| crystal | symmetry | method | result |
|---|---|---|---|
| GaAu₆Pd₂ | P-1 | r2SCAN | unscreened free-carrier plasma energy ħω_p 6.77 eV; minimum unscreened plasma energy over polarizations 6.46 eV; LSPR quality factor −ε′/ε″ (λ = 633 nm) 0.64; solar-weighted absorptance of an optically thick sample 31 %; light transmittance τ_v of a 10 nm layer 37 %; hyperbolic spectral bandwidth Δ(ħω) 0.00 eV |
| Bi₃La₁₀Te₃ | P-62m | r2SCAN+rVV10 | R(450 nm) 35 %; R(550 nm) 28 %; R(633 nm) 40 %; R(650 nm) 42 % |
| WNb₂Ta | P2/m | r2SCAN | Bader partial charge averaged over Ta sites 0.15 e; Bader partial charge averaged over Nb sites 0.32 e; Bader partial charge averaged over W sites -0.79 e |
| ZnCrO4 | P21/c | r2SCAN | shear modulus of elasticity 24.0 GPa; tensile modulus 61.7 GPa; Poisson coefficient 0.28; ρ_calc 3.94 g/cm^3; K 37.0 GPa; elastic anisotropy index Aᵁ 2.3 |
| C13H14O3S | P-1 | r2SCAN+rVV10 shifted to the HSE06 gap | energy at which direct absorption first reaches 1 per micrometre 4.29 eV; computed onset–gap separation (E_onset − E_gap) 0.05 eV; energy at which direct absorption first reaches 10 per micrometre 4.39 eV; α_dir(589 nm) 0.00 per μm; limiting efficiency of a 0.5-micrometre-thick solar cell based on the direct absorption spectrum 0.0 % |
| Ag₆Mg | R-3m | r2SCAN | magnesium electric field gradient (V_zz) 0.02 ×10²¹ V/m² |
| InNi₄Sb | Cmcm | r2SCAN | real part of the dielectric constant at a wavelength of 633 nm -7.9; dielectric loss factor ε″ at 633 nm wavelength 19 |
| SnCu₂La₂ | Cmmm | r2SCAN | n(Sn 5s) per atom summed over filled states 1.4; occupied Sn 5s band centre relative to E_F -7.29 eV; n(Sn 5p) per atom summed over filled states 2.9; occupied Sn 5p band centre relative to E_F -1.94 eV |
| IrYSi | P2₁/c | r2SCAN | ε″ (interband, 0.5 eV) 17; ε″ (interband, 0.75 eV) 20; ε″ (interband, 1 eV) 21; ε″ (interband, 1.25 eV) 23; ε″ (interband, 1.5 eV) 23; ε″ (interband, 2 eV) 19 |
| GaLi₄ | R-3m | r2SCAN | E_form -0.19 eV/atom |
| In₂Pd₉Hf | P4/mmm | r2SCAN | K_0 168 GPa |
| Cu₄RhY | Cmmm | r2SCAN | n(Y 4d) per atom summed over filled states 2.1; occupied Y 4d band centre relative to E_F -2.90 eV; n(Rh 4d) per atom summed over filled states 8.6; occupied Rh 4d band centre relative to E_F -2.28 eV; n(Cu 3d) per atom summed over filled states 9.7; occupied Cu 3d band centre relative to E_F -3.20 eV |
| Al₃Zn₄PdLa₂ | P-4m2 | r2SCAN | minimum Zn–Al interatomic distance 2.51 Å; minimum Pd–Zn interatomic distance 2.55 Å; minimum La–Al interatomic distance 3.33 Å |
| Ni4RuAl5 | P4/mmm | r2SCAN | ε″ (interband, 0.5 eV) 64; ε″ (interband, 0.75 eV) 42; ε″ (interband, 1 eV) 26; ε″ (interband, 1.25 eV) 16; ε″ (interband, 1.5 eV) 10; ε″ (interband, 2 eV) 10 |
| FeSb₃P₆O₂₄ | R3 | r2SCAN+U | energy above hull (E_hull) 0.0 meV atom⁻¹; ρ_calc 3.69 g/cm^3; formation enthalpy with spin-orbit coupling -2.154 eV/atom |
| Cs3CeTh2Se6 | C2/m | r2SCAN+rVV10 | DOS at the Fermi level (SOC included) 0.69 per eV per atom |